Computed values

When the band of the Si-O stretch of OH bonded to Si (one mode per cell) at the reacting site after the step B-O-H* + Hf(NMe2)4 → B-O-Hf(NMe2)3* + HNMe2 (earlier: BCl3 binds at O-H and loses Cl as HCl, then H2O replaces the grafted group's Cl with OH, releasing HCl (twice)) on hydroxylated α-cristobalite SiO2(101) (single silanols, 4.9 OH/nm²) (slab model with a cell area of 1.6 nm²) is calculated with rev-vdW-DF2 (remark: the product may have lower forms), the average length of the stretching bonds is 1.620 Å.

We ran rev-vdW-DF2 on the band of the symmetric N-H stretch of hydrogen-bonded NH2 bonded to Ru and Si (one mode per cell) at the reacting site after the step Ru(chd)(CO)3 → Ru(chd)(CO)2* + CO (chd = 1,3-cyclohexadiene) on β-Si3N4(0001) functionalized with NH2 at 6.0/nm² and NH at 6.0/nm² (slab model with a cell area of 1.5 nm²) (remark: the product may have lower forms) and found that its average length of the stretching bonds is 1.032 Å.

We ran DFT-PBEsol on the band of the C-O stretch of CO bonded to Ru (the lower in wavenumber of 2 such; one mode per cell) at the reacting site after the step Ru(chd)(CO)3 → Ru(chd)(CO)2* + CO (chd = 1,3-cyclohexadiene) on α-Al2O3(0001) (hydroxylated, bridging OH: 15.3 nm⁻²) (slab model with a cell area of 1.4 nm²) (remark: the product may have lower forms) and found that its average length of the stretching bonds is 1.167 Å.

We ran r2SCAN+rVV10 on the band of the antisymmetric C-H stretch of CH3 bonded to Al and Hf (one mode per cell) at the reacting site after the step O-H* + AlMe3 → O-AlMe2* + CH4 on hydroxylated monoclinic HfO2(-111), with 2.3 terminal OH and 2.3 bridging OH per nm² (1.3 nm² cell) (remark: the product may have lower forms) and found that its average length of the stretching bonds is 1.094 Å and its Cartesian interatomic force constant along the bond is 30.4 eV/Å².

We ran DFT-PBEsol on the band of the O-H stretch of OH bonded to Si (one mode per cell) at the reacting site after the step H2O(g) → OH* + H* (at two bonded surface atoms (bare Si and bare Si)) on otherwise H-covered Si(110) (1.3 nm² cell) (remark: the product may have lower forms) and found that its average length of the stretching bonds is 0.978 Å.

We ran DFT-PBEsol on the band of the symmetric Si-O stretch of O bonded to Ga and Si (mixed with the bend of OH bonded to Ga and In; Ga-O stretch of O bonded to Ga and Si; one mode per cell) at the reacting site after the step O-H* + O-SiH3* → (O)2SiH2* + H2 (earlier: SiH3(NiPr2) binds at O-H and loses NiPr2 as HNiPr2) on OH-terminated amorphous InGaZnO4 (6.9 OH nm⁻²) (slab model with a cell area of 1.2 nm²) (remark: one small patch, and a learned potential made the glass; the product may have lower forms) and found that its average length of the stretching bonds is 1.639 Å.

We ran r2SCAN+rVV10 on the band of the C-C stretch of CH bonded to two C, Pt and Ru (mixed with the bend of CH bonded to two C, Pt and Ru; C-C stretch of C bonded to three C and Pt; the higher in wavenumber of 2 such; one mode per cell) at the reacting site after the step Pt(MeCp)Me3 → C9H15Pt* + H* (Pt(MeCp)Me3 dissociates at a C-H bond of the ring's methyl) on pristine Ru(0001) (slab model with a cell area of 1.0 nm²) (remark: the product may have lower forms) and found that its average length of the stretching bonds is 1.473 Å, its Cartesian interatomic force constant along the bond is 20.5 eV/Å² and its weight of the assigned motion in the band is 38 %.

When the band of the antisymmetric Ru-C stretch of CH bonded to two C and Ru (mixed with the skeletal bend at CH bonded to two C and Ru; 2 modes per cell) at the reacting site after the step RuCp2 → Ru(C5H5)* + C5H5* on pristine Ir(111) (slab model with a cell area of 1.0 nm²) is calculated with rev-vdW-DF2 (remark: the product may have lower forms), the average length of the stretching bonds is 2.242 Å.

We ran r2SCAN+rVV10 on the band of the antisymmetric Hf-O stretch of O bonded to Hf and Zr (mixed with the Zr-O stretch of O bonded to Hf and Zr; antisymmetric Zr-O stretch of O bonded to Hf and three Zr; 2 modes per cell) at the reacting site after the step O-H* + O-HfCl3* → (O)2HfCl2* + HCl (earlier: HfCl4 binds at O-H and loses Cl as HCl) on hydroxylated monoclinic ZrO2(-111) (bridging OH density 4.5 nm⁻²) (slab model with a cell area of 1.3 nm²) (remark: the product may have lower forms) and found that its average length of the stretching bonds is 1.984 Å and its Cartesian interatomic force constant along the bond is 12.5 eV/Å².

When the band of the antisymmetric C-H stretch of CH3 bonded to C (the 3rd highest in wavenumber of 3 such; one mode per cell) at the reacting site after the step ZnEt2 → ZnEt* + Et* on bare Mo(110) (1.1 nm² cell) is calculated with r2SCAN+rVV10 (remark: the product may have lower forms), the average length of the stretching bonds is 1.098 Å and the Cartesian interatomic force constant along the bond is 28.3 eV/Å².

When the band of the Ga-O stretch of OH bonded to Ga (3 modes per cell) at the reacting site after the step O-H* + SiMe3(NMe2) → O-SiMe3* + HNMe2 on GaAs(110), with one OH on each top Ga and one H on each top As (1.4 nm² cell) is calculated with rev-vdW-DF2 (remark: the product may have lower forms), the average length of the stretching bonds is 1.839 Å.